DFT results

crystal; symmetry; functional; result
tetragonal Ti2NbSi; P4_2/n, #86; r2SCAN; E_f -0.54 eV atom⁻¹
orthorhombic SrNb2O4; Pbcm, #57; HSEsol; "theoretical minimum vertical gap between the valence and conduction bands 2.19 eV; volumetric mass density 6.18 g/cm³; energy relative to competing phases -66 meV/atom"